Simulation summary

Crystal; System; Functional; Remark; IR intensity per cell with the field normal to the surface [km/mol]
amorphous SiO₂ with 4.1 OH/nm²; "band of the bend of OH bonded to Si (mixed with the Si-O stretch of OH bonded to Si; motion of the slab's own bonds; the lower in wavenumber of 2 such; one mode per cell) at the reacting site before the step O-H* + SiMe3Cl → O-SiMe2Cl* + CH4, A_cell = 1.5 nm²"; PBEsol; "not checked against measurements; one small patch, and a learned potential made the glass; less sure, as it couples to atoms that were held"; 21
otherwise clean Si(001)-2×1; band of the symmetric Si-H stretch of SiH2 bonded to Ge and Si (one mode per cell) at the reacting site before the step SiH2* → SiH* + H* (bridging neighbouring atoms of two dimers in one row (Si and Ge)), 2.4 nm² cell; r2SCAN+rVV10; "not checked against measurements; this method's intensities are noisy on Si and Ge, and weak ones by twofold or more"; 30